Calculated properties

When the reaction Si2H6(g) → SiH3* + SiH3* (dissociative adsorption; the two halves go to facing atoms of two dimer rows) at whichever two nearby dimer atoms give the lowest path (bare Ge and bare Ge) on clean Ge(001)-(2×1) surface, ε_xx = ε_yy = +1.5% (lateral cell area of 2.64 nm²) is calculated with RPBE//r2SCAN+rVV10 (remark: r2SCAN+rVV10 missed its lab check on barriers; a lower path may exist; other bonds change too; the product isn't quite the equation's), the reverse barrier is 0.42 eV.